DFT results

Hf2SbTe2 (No. 166) by r2SCAN+rVV10 => free-carrier plasma frequency 3.39 eV, √⟨v_F²⟩ 6.19 ×10⁵ m/s, λ × ρ0 26.9 ×10⁻¹⁶ Ω m², lowest plasma frequency ωp 1.50 eV, maximum plasma frequency 4.02 eV, product of bulk resistivity and mean free path (ρ0λ) along the optimal axis 19.3 ×10⁻¹⁶ Ω m²